Q: What does PET-OMat-S (machine-learned potential) give for ordered Hf₀.₅Zr₀.₅C [R3̄m] (-2.4% [11̄00] uniaxial strain)?
A: The atomic volume is 12.6 Å³/atom.

Task: estimate the GFN1-xTB (tight binding) result for ordered Ga₀.₅Al₀.₅As [R3m].
Answer: atomic volume 22.8 Å³/atom

Task: estimate the GFN1-xTB (tight binding) result for ordered AlAs₀.₈₇₅Sb₀.₁₂₅ [Pm] ((001) plane strained biaxially by +2%).
Answer: atomic volume 22.5 Å³/atom

Task: estimate the PET-OMAD-S+D3(BJ) (machine-learned potential) result for MgSbSe₃ [R3̄].
Answer: atomic volume 24.0 Å³/atom

Q: What does GGA-PBEsol give for CdSc₂O₄ [I4̄] (at 4 GPa)?
A: The atomic volume is 15.9 Å³/atom.

Task: estimate the MACE-MPA-0 (machine-learned potential) result for Co2NiSi6 [P-3m1] (+2.4% biaxial strain in the (11-20) plane).
Answer: atomic volume 13.4 Å³/atom

Task: estimate the GGA-PBE result for TlGaPAs [Pmm2] ((001) plane strained biaxially by -1.5%).
Answer: atomic volume 25.7 Å³/atom

Q: What does MEAM (force field) give for NiPt [R3̄m] (at 1.5 GPa)?
A: The atomic volume is 13.1 Å³/atom.